First-principles data

Crystal  System  Method  Remark  Half the slab's total excess 2D stress along the 5.01 Å lattice vector (tensile positive) [N/m]  Half the slab's total excess 2D stress perpendicular to the 5.01 Å lattice vector (tensile positive) [N/m]  Magnitude of the excess shear stress per face along the 5.01 Å cell edge [N/m]
slab model of the orthorhombic Pca21 HfO2 (001) surface (free-standing, 6 cation layers)  polar axis c, with 3 H2O taken up on each face per 26 Å² cell, faces named by its polarization as cut  r2SCAN+rVV10  not checked against measurements; the film left that phase as it relaxed, and what it became depends on the search  -7.61  -8.11  0.03